With PBEsol, we obtain for cubic MoCu2Al (F-43m, no. 216) a density of states within about 0.2 eV of the Fermi level of 0.969 states/eV per atom, a mean Fermi velocity of 2.370 10⁵ m/s, a spin polarisation near the Fermi level of 12.70 %, a shear modulus (Hill average) of 37.42 GPa, a Young's modulus (Hill average) of 104.2 GPa and an elastic constant C11 of 178.4 GPa.
Calculations on cubic WGe2Ru (Fm-3m, no. 225) with PBE yield a density of states within about 0.2 eV of the Fermi level of 1.186 states/eV per atom, a mean Fermi velocity of 3.386 10⁵ m/s, a shear modulus (Hill average) of 39.16 GPa, a Young's modulus (Hill average) of 110.4 GPa, an elastic constant C11 of 297.2 GPa and an elastic constant C12 of 155.6 GPa.
With WC, we obtain for LiPt2 (Fd-3m) (remark: doubtful) a density of states within about 0.2 eV of the Fermi level of 0.387 states/eV per atom.
Calculations on C15 HfW2 (Fd-3m) (-0.5% uniaxial strain along [111]) with optB88-vdW yield a density of states within about 0.2 eV of the Fermi level of 0.433 states/eV per atom.
With rev-vdW-DF2, we obtain for hcp Zn (P63/mmc) (+3.6% uniaxial strain along [11-20]) a density of states within about 0.2 eV of the Fermi level of 0.241 states/eV per atom, a mean Fermi velocity of 12.83 10⁵ m/s and a uniaxial stress, positive in tension of 1.973 GPa.
Calculations on trigonal Sn2O (P-3m1, no. 164) with r2SCAN yield a density of states within about 0.2 eV of the Fermi level of 0.373 states/eV per atom, a mean Fermi velocity of 10.17 10⁵ m/s, a Drude plasma energy (mean over directions) of 7.815 eV, a Drude plasma energy (in the basal plane) of 8.930 eV, a Drude plasma energy (along c) of 4.874 eV and a resistivity times mean free path, ρλ (mean over directions) of 9.562 10⁻¹⁶ Ω m².
Calculations on beta-Sn (I4_1/amd, no. 141) ((001) in-plane biaxial strain of +4.5%) with LDA yield a density of states within about 0.2 eV of the Fermi level of 0.527 states/eV per atom and a mean Fermi velocity of 12.39 10⁵ m/s.
With r2SCAN, we obtain for hexagonal LaAuGe (P6_3mc, no. 186) (at a pressure of 1 GPa) (remark: doubtful) a density of states within about 0.2 eV of the Fermi level of 0.185 states/eV per atom.
With PBE, we obtain for delta′-NbN (P6_3/mmc, no. 194) ((0001) in-plane biaxial strain of -2.4%) a density of states within about 0.2 eV of the Fermi level of 0.174 states/eV per atom and a mean Fermi velocity of 4.686 10⁵ m/s.
With r2SCAN, we obtain for PtAg (R-3m) (on the lattice of PtCu) a density of states within about 0.2 eV of the Fermi level of 0.326 states/eV per atom, a mean Fermi velocity of 9.308 10⁵ m/s, a Drude plasma energy (mean over directions) of 7.656 eV, a Drude plasma energy (in the basal plane) of 8.547 eV, a Drude plasma energy (along c) of 5.453 eV and a resistivity times mean free path, ρλ (mean over directions) of 8.448 10⁻¹⁶ Ω m².
Calculations on epsilon-Ti2N (P4_2/mnm, no. 136) ((001) in-plane biaxial strain of +1.2%) with AM05 yield a density of states within about 0.2 eV of the Fermi level of 0.473 states/eV per atom.
Calculations on BaCd (Pm-3m) with RPBE yield a density of states within about 0.2 eV of the Fermi level of 0.800 states/eV per atom, a mean Fermi velocity of 5.612 10⁵ m/s, a Drude plasma energy (mean over directions) of 4.178 eV and a resistivity times mean free path, ρλ (mean over directions) of 17.64 10⁻¹⁶ Ω m².
With PBE, we obtain for Ti3Sb (Pm-3n) a density of states within about 0.2 eV of the Fermi level of 1.699 states/eV per atom.
With PBE, we obtain for trigonal HfZrCN (P3m1, no. 156) (lattice fixed to that of HfNbCN) a density of states within about 0.2 eV of the Fermi level of 0.291 states/eV per atom and a mean Fermi velocity of 5.442 10⁵ m/s.
Calculations on tetragonal AlCu (P4/nmm, no. 129) with rev-vdW-DF2 yield a density of states within about 0.2 eV of the Fermi level of 0.259 states/eV per atom and a mean Fermi velocity of 9.160 10⁵ m/s.
With vdW-DF2, we obtain for trigonal V2CN (P3m1, no. 156) (lattice fixed to that of Nb2CN) a density of states within about 0.2 eV of the Fermi level of 0.940 states/eV per atom, a mean Fermi velocity of 1.214 10⁵ m/s, a spin polarisation near the Fermi level of 98.22 % and a largest spin moment on one atom of 1.984 μB.